With RPBE//r2SCAN+rVV10, we obtain for the removal of one surface atom as IrCl3(g) on Ir(100) slab, initially bare, with Cl surface coverage of 10.2 atoms per square nanometre (surface area of 1.18 nm² per cell) (remark: not checked against measurements; an upper bound) an E$_{rem}$, lowest value among the sites found, any ligands sourced from the surface of 1.67 eV.
With r2SCAN on HSE06 geometries, we obtain for a silver dopant on a hafnium site (AgHf) in ordered Hf$_{0.5}$Zr$_{0.5}$O$_2$ (space group Pc, no. 7) (polar orthorhombic phase, Hf and Zr in alternate (001) planes, charge 0, spin 1/2, about C1 symmetry, nucleus: Zr with 7 O at 2.02 to 2.27 Å, 2.1 Å from the atom with the most spin) (remark: hardly checked against measurements for such a metal; the isotropic part is numerically unsure by about 3 MHz; the isotropic part lacks core polarization; in a test radical the isotropic part was over 25% off the all-electron value) an a$_{iso}$(⁹¹Zr) of 11.8 MHz.
With r2SCAN on HSE06 geometries, we obtain for W on In's site next to a vacancy of Ga in InGaZnO4 (space group P2/m) (Ga and Zn ordered in rows, charge -1, spin 1/2, on the In site with 6 O at a mean 2.19 Å, about C1 symmetry) (remark: sensitive to the k-mesh) a net unpaired spin on all gallium atoms combined of 0.01 electrons, a net unpaired spin on all indium atoms combined of 0.04 electrons, a net unpaired spin on all oxygen atoms combined of 0.20 electrons, a net unpaired spin on all tungsten atoms combined of 0.75 electrons and a net unpaired spin on all zinc atoms combined of 0.01 electrons.
Calculations on interstitial O near the interface of Hf0.5Zr0.5O2/SiO2 on Si(001) (1.5 Å into the amorphous SiO2 from interface 3, the second interface of SiO2 with Hf0.5Zr0.5O2, bonded to 1 O + 1 Si at charge 0, bonded to 2 Si at charge -2) with TASK (remark: one site in one model; not converged with the cell's size; the same calculation in HSE06 missed its lab check) yield an effective U for charge state -1 of -0.22 eV.